Simulation summary

Fm-3m Ag(111) on P-3m1 Cs2PtC2(10-10) | r²SCAN+rVV10 with HSE06 band edges (remark: this method failed a lab check: a barrier's change between two metals on one substrate) | Ec − EF at the interface 1.47 eV | EF − Ev at the interface 0.04 eV
film of Ce (111) on PtSi (011) | r²SCAN+rVV10 | equilibrium interfacial distance d0 1.92 Å
largely disordered BePt/amorphous ZrO2 gate stack | r2SCAN (remark: a learned potential made the glass) | workfunction of the detached gate metal 4.409 eV | work of separation W_sep without relaxation 2.982 J/m²
amorphous Ca0.6Al0.4O1.2 in contact with GaN | dielectric-dependent PBE0 (remark: a learned potential made the glass) | theoretical band gap of the dielectric 5.992 eV
orthorhombic Mo2C (010)/rhombohedral B6P (10-11) | r²SCAN+rVV10 | minimum interfacial distance 1.63 Å | interface dipole barrier -1.36 eV
rhombohedral RbLuS2 (0001) on a tetragonal BaHI (001) substrate | r²SCAN+rVV10 with HSE06 band edges | valence band offset of RbLuS2 with respect to BaHI 3.37 eV | conduction band offset of RbLuS2 with respect to BaHI 3.11 eV
Re3Pt on amorphous SiO2 | r²SCAN with HSE06 band edges (remark: a learned potential made the glass; doubtful) | EF − Ev at the interface 4.78 eV
ScPd on 4H-SiC (0001) | r2SCAN | interface energy 1.57 J/m²
monoclinic Nb2O5 (100)/orthorhombic Y3GaO6 (110) | r²SCAN+rVV10 | separation work 1.09 J/m² | minimum interfacial distance 2.01 Å | interface dipole barrier 1.47 eV
RhSi on Si (001), with interfacial Ag | r2SCAN | interface energy 1.34 J/m²
orthorhombic Au2O3 (110)/PuBr3-type DyCl3 (010) | r²SCAN+rVV10 | separation work 1.11 J/m² | minimum interfacial distance 2.13 Å | interface dipole barrier -0.02 eV
Mo0.75W0.25Te2 on InSe | r²SCAN+rVV10 with HSE06 band edges | conduction band offset of Mo0.75W0.25Te2 with respect to InSe 0.351 eV
film of Mo (110) on B-terminated ZrB2 (0001) | r²SCAN+rVV10 | ideal work of separation (W_sep) 5.93 J/m² | adhesion energy Wad (capped at twice the metal's surface energy) 5.93 J/m² | Young–Dupré contact angle 41 degrees | equilibrium interfacial distance d0 1.84 Å
Pd on AlGaAs2 (001) | r²SCAN with HSE06 band edges (remark: this method failed a lab check: a barrier's change between two contacts on one III–V crystal; this method failed a lab check: a barrier's change between two nitrides or other such compounds on Si or Ge) | Ec − EF at the interface 1.01 eV | EF − Ev at the interface 0.73 eV
largely disordered Y3Al/amorphous HfO2 gate stack, with 4.5 interfacial O atoms per nm² | r2SCAN (remark: a learned potential made the glass; this method failed its lab check) | EWF 3.340 eV
hexagonal LiO (0001) on an α-GaF3 (01-12) substrate | r²SCAN+rVV10 with HSE06 band edges | valence band offset of LiO with respect to GaF3 6.36 eV | conduction band offset of LiO with respect to GaF3 2.96 eV